compound & symmetry & method & minimum directional electron effective mass [m_e] & electron effective mass in the heaviest direction [m_e] & m*_DOS,e [m_e] & vertical energy gap from the conduction band edge to the next band up [eV] & minimum energy separation to the next conduction band for states near the CBM [eV] & energy separation between the CBM and the opposite-spin conduction band edge [eV] & measured \\
\hline
chalcopyrite CuGaS2 & - & r2SCAN & 0.18 & 0.19 & 0.18 & 1.10 & 1.03 & 0.00 & electron mass 0.13 m_e (phase-shift-difference) \\
BaCdTe2 & Pnma, orthorhombic & r2SCAN & 0.24 & 0.40 & 0.27 & 0.19 & 0.11 & 0.00 & - \\